Simulation summary

1. In3CuSe5 (P1): r²SCAN's bands fitted to HSE06's (with spin-orbit coupling) electronic band gap used (HSE06 hybrid functional, spin-orbit effects included) 1.12 eV
2. CoZn5Cu4S10 (R3m): DFT (r2SCAN) volume per atom 18.5 Å3/atom
3. Hf3Te2Se4 (P31m), start: r²SCAN, carriers: electrons: G0W0@r²SCAN, with spin-orbit coupling where it matters, at 300 K n-type DOS effective mass m_d* at the G₀W₀ level 1.85 m₀
4. Ni2BeSi2 (P-3m1): DFT (r2SCAN) volume per atom 11.2 Å3/atom
5. Sb4As2Te3 (P-3m1): r²SCAN+D4 (remark: only rough, in a semimetal) intermediate-to-maximum principal plasma frequency ratio 1
6. SnIn3ZnP5 (C222), temperature: 300: Boltzmann equation in PET-MAD, on a structure that the potential relaxed and DFT didn't direction-averaged lattice thermal conductivity at 300 K from the phonon BTE with a machine-learning interatomic potential 28.59 W m-1 K-1, phonon thermal conductivity in the direction of highest conductivity at 300 K from Boltzmann transport calculations with an ML potential 31.07 W m-1 K-1, smallest eigenvalue of κ_lat (ML potential, phonon BTE, T = 300 K) 25.56 W m-1 K-1, lattice thermal conductivity anisotropy ratio κ_max/κ_min at 300 K (BTE, machine-learned potential) 1.22, average isotopically pure lattice thermal conductivity at 300 K (BTE, machine-learning potential) 30.34 W m-1 K-1, mean relative phonon linewidth at 300 K (BTE, machine-learning potential) 0.35 %
7. BaTeF6 (P212121): r²SCAN+rVV10 bulk modulus 46 GPa
8. Cs2SiTe3 (C2/m): hybrid DFT (HSE06) calculated E_gap 1.82 eV
9. Ba3Mn7O10 (Pmmn): r²SCAN+U formation energy per atom -2.26 eV per atom
10. Ga6W7(PO4)6Te14 (P3): HSE06+D3 calculated E_gap 1.73 eV
11. Sn4AlInNa2(10-1) slab (P21): r²SCAN+rVV10 surface formation energy 0.62 J/m²
12. Fe8Mn4GeSi3 (R-3m): DFT (r2SCAN) net magnetization 0.00 μB per atom
13. AlZnON (Pmc21): r²SCANh volume per atom 11.0 Å3/atom
14. CrLiGe2O6 (R-3): r²SCAN+U shear modulus G 49 GPa, elastic modulus (E) 123 GPa
15. TaO2 (C2/m): r²SCAN+rVV10 bulk modulus 248 GPa
16. Cd22Mg17Sb5N6 (P4/mmm), wavelength: 800, thickness: 10: DFT (r2SCAN) lowest principal plasma energy 0.12 eV, intermediate-to-maximum principal plasma frequency ratio 1, spectral reflectance at 800 nm 88 %, plasmonic FOM (−Re ε/Im ε) at 800 nm 2.59, L* value 80, a* (+ red, − green) 8